ferroelectric LiNbO3 (space group R3c), (11-20) surface, 7.7 Å film / r²SCAN+rVV10 / electron affinity (EA): 4.18 eV; vs lab value: LiNbO3 (R3c): electron affinity = 1.5 eV
ordered Ga₀.₅Al₀.₅P (space group Cm, monoclinic), +0.8% biaxial strain in the (001) plane ({311} of the parent cubic lattice) / PBEsol / a-axis length: 12.89 Å / lattice parameter b: 3.891 Å / c: 6.644 Å
CoPdNi(112̄0) surface (space group P3m1, trigonal), t_film = 5.2 Å / PBEsol / WF: 4.63 eV
ordered Mg₀.₇₅Zn₀.₂₅Te (space group P4̄3m, cubic), I at the Te position, substituted fraction x = 1/16 / PBEsol (remark: doubtful) / total spin moment per cell: 0.230 Bohr magnetons / largest local magnetic moment (spin contribution): 0.011 Bohr magnetons
ordered Ge₀.₂₅Si₀.₇₅ (space group Cmcm, orthorhombic) / HSE06@PBE / calculated direct gap E_g,dir: 1.153 eV
InAlGaAs₃(110) surface (space group C222₁, orthorhombic), t_film = 16.5 Å / r2SCAN / VBM depth below vacuum: 4.85 eV
ZrTi₂Cr₂N₅ (space group R3m, rhombohedral), C at the N position (next to 3 Ti and 3 Zr), 20% C substitution / PBE / density of electronic states g(E) within roughly 0.4 eV on either side of the Fermi level: 0.375 states/eV per atom / spin polarization near the Fermi level: 18.10 % / total spin moment per cell: 4.934 Bohr magnetons / largest local magnetic moment (spin contribution): 2.465 Bohr magnetons
ordered W₀.₅Mo₀.₅Si₂(100) surface (space group C2/m, monoclinic), t_film = 12.2 Å / PBE / surface energy per unit area: 2.31 J m⁻²